DFT results

Task: estimate the DFT-PBEsol result for ordered PdSi<sub>0.25</sub>Ge<sub>0.75</sub> (space group Pm).
Answer: energy of formation -0.5 eV/atom

Task: estimate the DFT-PBEsol result for ordered In<sub>0.5</sub>Al<sub>0.5</sub>N (space group R-3m) ((0001) in-plane biaxial strain of -0.5%).
Answer: lattice constant a 3.060 Å, lattice constant c 15.30 Å, density 6.817 g/cm³, mean distance to the nearest neighbour 2.133 Å, shortest distance from N to its first shell of neighbours 2.083 Å and longest distance from N to its first shell of neighbours 2.284 Å

Q: What does DFT (LDA) give for ordered In<sub>0.25</sub>Ga<sub>0.25</sub>Al<sub>0.5</sub>P (space group Cm)?
A: The theoretical band gap is 1.2 eV.

Task: estimate the DFT-PBEsol result for MoW<sub>2</sub> (space group Fmmm) (ε_[010] = +1.5%, uniaxial) (remark: doubtful).
Answer: energy relative to the unstrained cell 4.198 meV/atom

Task: estimate the PET-MAD-S 1.6 (machine-learned potential) result for rock-salt SnSe.
Answer: longitudinal speed of sound in a polycrystal 3.769 km/s, transverse speed of sound in a polycrystal 2.083 km/s and elastic Debye temperature 229.2 K
Experiment gives SnSe (Pnma) a transverse speed of sound of 1250 m/s (ultrasonic pulse echo). Experiment gives SnSe (orthorhombic distorted rock salt, Pnma) a Debye temperature of 188 K (300 K). Experiment gives SnSe (α, Pnma) a longitudinal speed of sound of 2717 m/s, or 2.717 km/s.

Task: estimate the MACE-MPA-0 (machine-learned potential) result for Nb2C (space group P-3m1) (-0.5% biaxial strain in the (0001) plane).
Answer: volume 14 Å³/atom

Q: What does DFT-PBE give for TiSiO<sub>4</sub> (space group F-43m)?
A: The bulk modulus is 110 GPa.

Q: What does DFT-HSE06 give for PbLaPI<sub>2</sub> (space group P-6m2)?
A: The theoretical band gap is 0.5 eV.

Q: What does PBE+U give for Ca2VNi3O8 (space group P2/c)?
A: The lattice constant a is 5.929 Å, the lattice constant b is 5.113 Å, the lattice constant c is 12.33 Å and the β of the conventional cell is 117.5 °.

Q: What does MACE-MPA-0 (machine-learned potential) give for PtCoNiSi6 (space group Imm2)?
A: The shear modulus (Hill average) is 37.50 GPa and the Young's modulus (Hill average) is 104.1 GPa.

Q: What does DFT-PBEsol give for w-AlN (ε_[11-20] = +0.8%, uniaxial)?
A: The lowest optical phonon at the zone centre (negative if imaginary) is 235.3 cm⁻¹ and the mean electronic relative permittivity is 4.571.
Experimentally, unstrained AlN (P63mc) has an electronic permittivity of 4.6.

Q: What does DFT-r2SCAN give for ThNi2Ge2 (space group I4/mmm)?
A: The density of states within about 0.2 eV of the Fermi level is 0.541 states/eV per atom.